DFT results

crystal & space group & system & lab value & functional & remark & result \\
\hline
arsenopyrite-type iridium pernitride & - & H_i center & - & r2SCAN, against HSE06's band edges & - & E_f(H_i⁺, EF = E_VBM) 1.76 eV \\
ZrSi2O6 & C2/c & interstitial P & - & the study of a defect (r2SCAN, against HSE06's band edges) & - & defect formation energy (DFE) with EF at the center of the band gap, under defect-favoring growth conditions 4.12 eV; ΔEf of the interstitial (EF at mid-gap, μ of the pure element) 4.12 eV \\
Sb3Te2 & C2/m & - & - & r2SCAN+D4 & - & cell volume per atom 32.7 Å3/atom \\
Cs4BaCl6 & R-3c, no. 167 & - & - & r2SCAN & - & cell volume per atom 40.3 Å3/atom \\
Ba4TiNb9O18 & P4/mmm, no. 123 & - & - & r2SCAN & - & equilibrium crystal shape (ECS) elongation 1; flatness of the equilibrium crystal shape 1.27; mean specific surface energy of the Wulff polyhedron 1.24 J/m^2; energy of formation for a particle 5 nanometres in size -2.706 eV/atom \\
UHfN2 & R-3m & - & - & r2SCAN & the magnetic order is undecided & site magnetic moment (max.) 1.63 Bohr magnetons; magnetic polarization J 0.47 T; modulus of the electron spin polarization P(EF) 8 %; energy of the lowest non-ferromagnetic order relative to the ferromagnetic state 4 meV per magnetic atom \\
Nb5B6 & Cmmm & dilute Ir solute & - & r2SCAN & - & ΔH_sol(Ir on Nb site) 1.02 eV; E_sol(Ir_Nb) at the solubility limit 1.61 eV; relaxation volume of Ir on the Nb site -3.0 Å^3 \\
Hf8Ti15TaO48 & Cm, no. 8 & - & - & r2SCAN & - & cell volume per atom 11.5 Å3/atom \\
Ti2GeO6(10-12) surface & P-31m, no. 162 & - & - & r2SCAN+U+rVV10 & - & specific surface energy 0.78 J/m^2 \\
Hg4Se3S & Pmn21 & neutral Hg vacancy & - & r2SCAN+rVV10 & - & M_tot(with vacancy) − M_tot(pristine) 0.00 Bohr magnetons \\
NbGaGe & Fdd2 & (111) surface & - & the study of adsorption in HSE06+D4 (starting from r2SCAN's structures) & - & HSE06-D4 Ead of H -0.53 eV; HSE06-D4 Ead of N -1.16 eV; HSE06+D4 adsorption energy difference (H minus N) 0.63 eV \\
hexagonal nickel(II) telluride & - & - & formation enthalpy = -38 kJ/mol (298 K) & r2SCAN & - & E_f -0.15 eV/atom \\